Computed values

Ga3GeNi3Rh(3-1-21) slab (R3)
functional: r²SCAN
r2SCAN E_ads(CH4, molecular): -0.14 eV